First-principles data

hybrid DFT (HSE06) run on Cs2HgF4 (space group I4/mmm) finished: calculated smallest direct gap = 5.210 eV
hybrid DFT (HSE06) run on (11-20)-oriented Cd3ZnS3Te surface (space group R3m), 4.1-Å-thick slab finished: electron affinity = 4.14 eV